Crystal, Space group, Functional, Result
Ca2GeSi, Amm2, HISS, density of states N(E) averaged over approximately EF ± 0.2 eV 0.284 states/eV per atom; mean Fermi velocity ⟨vF⟩ 4.012 10⁵ m/s
MoCo4Al3, P4/mmm, HSE06 hybrid DFT, density of states N(E) averaged over approximately EF ± 0.2 eV 0.379 states/eV per atom; spin polarization ratio near the Fermi energy -8.68 %; shear modulus (VRH average) 100.5 GPa; Young's modulus (Voigt–Reuss–Hill average) 230.1 GPa; C11 268.9 GPa; C12 -5.92 GPa